First-principles data

compound; case; method; remark; result
reaction Ru(chd)(CO)3* → Ru(chd)(CO)2* + CO* on Ru(0001) precovered with 7.5 NH per nm²; 1.59 nm² cell, chd: 1,3-cyclohexadiene; harmonic transition-state theory on r2SCAN+rVV10//rev-vdW-DF2; "the same calculation in rev-vdW-DF2 missed its lab check on clean surfaces' barriers; may be too fast, as any rise to the separated fragments isn't counted"; "log10(k1/s⁻¹), forward step, T = 200 °C 12.9; log10(k1/s⁻¹), forward step, T = 300 °C 12.9; log10(k1/s⁻¹), forward step, T = 400 °C 12.8; common logarithm of the reaction probability per surface collision from the gas phase at 300 °C, layer blocking not included 0.0"
dissociation of adsorbed N2H4 into adsorbed NH2NH and H on Mo(110) with 1.7 preadsorbed ethylbenzene molecules per nm²; 1.75 nm² cell, PhEt: ethylbenzene; harmonic transition-state theory on RPBE//rev-vdW-DF2; the search may have missed a lower arrangement of the layer; "log10(k1/s⁻¹), forward step, T = 200 °C 10.6; log10(k1/s⁻¹), forward step, T = 300 °C 11.0; log10(k1/s⁻¹), forward step, T = 400 °C 11.4; log10 of the reverse rate constant in s⁻¹ at 300 °C, per site at unit coverages -1.0"